First-principles data

Crystal  System  Theory  Remark  Result
non-crystalline InGaZnO4  O atom (bonded to 2 Ga and 1 Zn; 3.77 Å from the defect) at interstitial H (charge +1; as a hydroxyl; nearest metals In at 2.6 Å, In at 2.7 Å, Ga at 3.0 Å, Ga at 3.0 Å and Zn at 3.4 Å)  LAK on r2SCAN geometries  such values missed their lab check; a learned potential made the glass  electric quadrupole coupling constant C_Q of the O-17 nucleus 4.19 MHz
amorphous phase of In-Ga-Zn-O with 5:1:6 cation stoichiometry  O atom (bonded to 2 In and 2 Zn at 1.94 to 2.42 Å), quenched sample no. 3, free of defects  HSE06 on r2SCAN geometries  such values missed their lab check; a learned potential made the glass  electric quadrupole coupling constant C_Q of the O-17 nucleus -3.02 MHz
amorphous phase of In-Ga-Zn-O with 2:1:2 cation stoichiometry  O atom (bonded to 1 Ga and 3 Zn; 3.35 Å from the defect) at an O vacancy (charge 0; the missing O was bonded to 1 In and 3 Zn; nearest metals Zn at 1.5 Å, Zn at 1.6 Å, In at 2.0 Å, Zn at 3.1 Å and Ga at 3.6 Å)  LAK on r2SCAN geometries  such values missed their lab check; a learned potential made the glass  electric quadrupole coupling constant C_Q of the O-17 nucleus -3.15 MHz
non-crystalline In2O3  O atom (bonded to 4 In at 2.15 to 2.35 Å) (the lower in coupling of 2 such), quenched sample no. 1, free of defects  r²SCAN  such values missed their lab check; a learned potential made the glass  electric quadrupole coupling constant C_Q of the O-17 nucleus 2.11 MHz; electric field gradient asymmetry parameter 0.83
non-crystalline In-Zn oxide of metal composition In:Zn = 2:1  O atom (bonded to 1 In and 3 Zn; to 1 In and 2 Zn without the defect; 3.68 Å from the defect) at an O vacancy (charge +2; the missing O was bonded to 3 In and 1 Zn; nearest metals In at 2.1 Å, In at 2.2 Å, Zn at 2.3 Å, In at 2.7 Å and Zn at 3.2 Å)  LAK on r2SCAN geometries  such values missed their lab check; a learned potential made the glass; includes a lasting rearrangement of the glass  electric quadrupole coupling constant C_Q of the O-17 nucleus 2.91 MHz
amorphous phase of In-Ga-Zn-O with 10:1:1 cation stoichiometry  O atom (bonded to 3 In and 1 Ga; to 2 In and 1 Ga without the defect; 1.96 Å from the defect) at interstitial H (charge -1; as a hydroxyl; nearest metals In at 2.4 Å, In at 2.5 Å, In at 2.5 Å, In at 2.6 Å and In at 3.1 Å)  HSE06 on r2SCAN geometries  such values missed their lab check; a learned potential made the glass; it may ionize in a larger cell; metals trap two of the electrons, and in HSE06 such forms are almost never as stable as charge +1; includes a lasting rearrangement of the glass  electric quadrupole coupling constant C_Q of the O-17 nucleus -1.79 MHz
amorphous phase of In-Ga-Zn-O with 1:3:6 cation stoichiometry  O atom (bonded to 1 In, 1 Ga and 2 Zn; 2.42 Å from the defect) at interstitial H (charge -1; as H on metal; nearest metals Zn at 1.6 Å, Zn at 1.7 Å, Ga at 2.3 Å, Zn at 2.8 Å and In at 3.1 Å)  LAK on r2SCAN geometries  such values missed their lab check; a learned potential made the glass; usually not the lowest form at this charge  electric quadrupole coupling constant C_Q of the O-17 nucleus -2.41 MHz
amorphous In-Ga-Zn oxide (In:Ga:Zn = 1:3:2)  O atom (bonded to 2 Ga and 1 Zn; 2.83 Å from the defect) at interstitial H (charge -1; as H on metal; nearest metals In at 1.8 Å, Zn at 2.2 Å, Zn at 2.9 Å, Zn at 2.9 Å and Ga at 3.1 Å)  r²SCAN  such values missed their lab check; a learned potential made the glass; usually not the lowest form at this charge; includes a lasting rearrangement of the glass  electric quadrupole coupling constant C_Q of the O-17 nucleus 5.40 MHz; electric field gradient asymmetry parameter 0.34
amorphous In-Zn oxide (In:Zn = 1:1)  O atom (bonded to 3 In and 1 Zn at 1.99 to 2.27 Å), defect-free, quenched sample 2  r²SCAN  such values missed their lab check; a learned potential made the glass  electric quadrupole coupling constant C_Q of the O-17 nucleus -0.99 MHz; electric field gradient asymmetry parameter 0.69
amorphous phase of In-Ga-Zn-O with 4:2:3 cation stoichiometry  O atom (bonded to 3 In and 1 Ga; 3.17 Å from the defect) at interstitial H (charge -1; as H on metal; nearest metals In at 1.9 Å, In at 1.9 Å, Zn at 3.5 Å, Zn at 3.5 Å and In at 3.6 Å)  LAK on r2SCAN geometries  such values missed their lab check; a learned potential made the glass; usually not the lowest form at this charge; includes a lasting rearrangement of the glass  electric quadrupole coupling constant C_Q of the O-17 nucleus -1.93 MHz
amorphous phase of In-Ga-Zn-O with 2:2:1 cation stoichiometry  O atom (bonded to 2 In and 1 Ga; 2.14 Å from the defect) at interstitial H (charge -1; as a hydroxyl; nearest metals Ga at 2.7 Å, In at 2.7 Å, In at 2.8 Å, In at 2.9 Å and In at 3.1 Å)  r²SCAN  such values missed their lab check; a learned potential made the glass; metals trap two of the electrons, and in HSE06 such forms are almost never as stable as charge +1  electric quadrupole coupling constant C_Q of the O-17 nucleus 5.37 MHz; electric field gradient asymmetry parameter 0.23
amorphous In-Ga oxide (In:Ga = 1:5)  O atom (bonded to 2 In and 1 Ga; 2.83 Å from the defect) at an O vacancy (charge 0; the missing O was bonded to 3 Ga; nearest metals Ga at 1.5 Å, Ga at 1.6 Å, Ga at 2.2 Å, Ga at 3.5 Å and Ga at 3.9 Å)  HSE06 on r2SCAN geometries  such values missed their lab check; a learned potential made the glass  electric quadrupole coupling constant C_Q of the O-17 nucleus 5.91 MHz